First-principles data

compound	case	theory	remark	result
InGaZnO4 (amorphous, 6.9 surface OH per nm²)	F atom (in F5W; bonded to W; accepting an H bond from O; one of 4 alike) of the adsorbed product of the step O-H* + WF6 → O-WF5* + HF, coverage 0.86 per nm²	r2SCAN+rVV10	one small patch, and a learned potential made the glass; the surface is metastable, as it has a lower form; the product may have lower forms	interatomic distance between bonded F and W atoms 1.91 Å; length of the hydrogen bond accepted from oxygen, measured between H and the acceptor 1.98 Å; height relative to the topmost heavy atom of the surface before adsorption 0.5 Å
bare monoclinic HfO2(-111)	F atom (in F5W; bonded to W, and to Hf of the surface; one of 2 alike) of reacted WF6 (split into F5W (on Hf and O) and F (on Hf)), coverage 0.76 per nm²	r2SCAN+rVV10	other products may be lower	interatomic distance between bonded F and W atoms 2.08 Å; adsorbate–substrate bond distance d(F–Hf) 2.23 Å; height relative to the topmost heavy atom of the surface before adsorption 0.8 Å
W(110) (clean surface)	F atom (bonded to W of the surface) of reacted hexafluorobutadiene (split into 3 × F (on W) and C4F3 (on W)), coverage 0.88 per nm²	r2SCAN+rVV10	other products may be lower	adsorbate–substrate bond distance d(F–W) 1.87 Å; height relative to the topmost heavy atom of the surface before adsorption 2.1 Å
pristine NiAl(110)	F atom (in F5W; bonded to W; one of 2 alike) of reacted WF6 (split into F5W (on Al and Ni) and F (on Al)), coverage 1.08 per nm²	r2SCAN+rVV10	other products may be lower	interatomic distance between bonded F and W atoms 1.85 Å; height relative to the topmost heavy atom of the surface before adsorption 2.9 Å